DFT results

1. Sc2Pt4AlGe (Amm2), (010) surface, 7.0 Å film: r2SCAN+SOC electronic DOS in a window of about ±0.2 eV centered on the Fermi energy 0.416 states/eV per atom
2. Ga₅AlAs₅Sb (Cm, no. 8), Bi incorporated on the Sb sublattice (Bi_Sb), 1 in 4: DFT-PBEsol substitutional energy 0.5 eV